Calculated properties

reactant complex of the gas-phase insertion NbH3Cp2 + SiF2 → NbH2(SiHF2)Cp2, singlet by ωB97X-D3(BJ) => Nb-H internuclear distance for the bond broken in going from reactants to products 1.80 Å, niobium-hydrogen bond order from Mayer analysis for the bond that the reaction breaks 0.61, r_Nb–Si (bond formed during the reaction) 3.43 Å, MBO of the Nb–Si bond that forms in the reaction 0.31, r_Si–H (bond formed during the reaction) 1.79 Å, MBO of the Si–H bond that forms in the reaction 0.35